Computed values

## Ag(111) surface carrying 6.9 adsorbed sulfur atoms per nm², with no termination before adsorption, reaction 1/2 S2(g) → S(surface), lateral cell area of 0.86 nm²
rev-vdW-DF2//r²SCAN+rVV10 results
remark: r2SCAN+rVV10 missed its lab check; a rebuilt layer, which a real surface needn't reach
mean ΔE_rxn from zero up to this coverage: -1.16 eV
average ΔE of reaction over the coverage range from 4.6 per nm² to the present coverage: -1.09 eV

## initially bare Rh(111), after adsorbing 16.1 F per nm², reaction F(g) → F(surface), 0.75 nm² cell
RPBE//r²SCAN+rVV10 results
remark: r2SCAN+rVV10 missed its lab check; a rebuilt layer, which a real surface needn't reach; r2SCAN+rVV10's magnetism here may be an artefact
mean ΔE_rxn from zero up to this coverage: -2.82 eV

## Nb(110) surface carrying 13.0 adsorbed nitrogen atoms per nm², with no termination before adsorption, reaction N(g) → N(surface), lateral cell area of 0.92 nm²
rev-vdW-DF2//r²SCAN+rVV10 results
remark: r2SCAN+rVV10 missed its lab check; a rebuilt layer, which a real surface needn't reach
mean ΔE_rxn from zero up to this coverage: -7.78 eV

## H-terminated 4H-SiC(0001̄) (one H per top C) with 12.2 H per nm² replaced by Cl, reaction H(surface) + 1/2 Cl2(g) → Cl(surface) + 1/2 H2(g), lateral cell area of 0.98 nm²
r²SCAN+rVV10 results
remark: this method missed its lab check on metals; a rebuilt layer, which a real surface needn't reach; on the hexagonally stacked one of this polytype's two terraces
mean ΔE_rxn from zero up to this coverage: -0.23 eV